Calculated properties

Crystal	System	Functional	Remark	Ligand uptake energy (negative = exothermic) [eV]
α-AlF3(01-12) at its fivefold site	reaction Al* + F* + iPrOH(g) → Al(OiPr)* + HF(g) at a top Al atom (originally bonded to 5 F), 1.92 nm² cell	r²SCAN+rVV10	not checked against measurements	-0.09